| Crystal | System | Theory | Remark | Result |
|---|---|---|---|---|
| AlMe2(OiPr) adsorbed on bare Ru(0001) | molecular adsorption, coverage 0.99 nm⁻² | r2SCAN+rVV10 | at best metastable, as a reacted form is lower in r2SCAN+rVV10 | shortest bond from adsorbate Al to surface Ru 2.53 Å; shortest bond from adsorbate C to surface Ru 2.53 Å; shortest bond from adsorbate O to surface Ru 2.19 Å; largest Al-O bond length change upon adsorption 0.067 Å; largest Al-C bond length change upon adsorption 0.059 Å; largest C-H bond length change upon adsorption 0.019 Å |
| Al[N(CH3)2]2F adsorbate on the Al-terminated RuAl(100) slab | - | rev-vdW-DF2 | - | shortest Al–Ru bond length between adsorbate and surface 2.50 Å; shortest adsorbate-surface Al-Al bond length 2.59 Å; shortest N–Al bond length between adsorbate and surface 2.13 Å; shortest F–Al bond length between adsorbate and surface 1.90 Å; d(Al–N) in the adsorbate 1.94 Å; longest C–N bond in the adsorbed species 1.48 Å |